Computed values

Calculations on near-interface V_O, SiO₂ on Si-strained Si₀.₇₅Ge₀.₂₅(110) (2.6 Å deep in the a-SiO₂ layer measured from interface 2, bonded to 2 Si) with HISS (remark: one site in one model; shallow levels aren't counted) yield a stable charge across the gap of Si0.75Ge0.25 of 0.00 e.